Simulation summary

* Hf₅VSi₄(100) surface (P4/m): r2SCAN meta-GGA γ_surf 2.27 J/m^2
* Ti4CN (P21/c), (111) surface: r2SCAN meta-GGA γ_surf 2.79 J/m^2
* Mn₅Co₆Ga(100) surface (Cmmm): r2SCAN meta-GGA γ_surf 2.30 J/m^2
* NaLi₂Pb₃(20-21) surface (P6/mmm): r2SCAN meta-GGA γ_surf 0.32 J/m^2
* PrAgZn(010) surface (Imm2): r2SCAN meta-GGA γ_surf 1.05 J/m^2
* CaLaAgF6 (P3), (10-11) surface: r2SCAN meta-GGA γ_surf 0.63 J/m^2
* orthorhombic Y₃Ge₅(101) surface: r2SCAN meta-GGA γ_surf 0.86 J/m^2
* SrAg₂Si₂(103) surface (I4/mmm): r2SCAN meta-GGA γ_surf 1.01 J/m^2
* Zr₂Co₃Ga(11-23) surface (P6₃/mmc): r2SCAN meta-GGA γ_surf 2.14 J/m^2
* Ti₆N(11-21) surface (P-31m): r2SCAN meta-GGA γ_surf 2.32 J/m^2
* MgGeAs2 (I-42d), (103) surface: r2SCAN meta-GGA γ_surf 0.75 J/m^2
* CaTi2SnO6 (Pmc21), (010) surface: r2SCAN+rVV10 γ_surf 1.18 J/m^2
* As₂S₅(011) surface (Fdd2): r2SCAN+rVV10 γ_surf 0.24 J/m^2
* C15 HfW₂(331) surface: r2SCAN meta-GGA γ_surf 3.41 J/m^2
* β-TaON(112) surface (P2₁/c): r2SCAN+rVV10 γ_surf 1.99 J/m^2
* Au2Ga2Te3Se (C2), (001) surface: r2SCAN meta-GGA γ_surf 0.20 J/m^2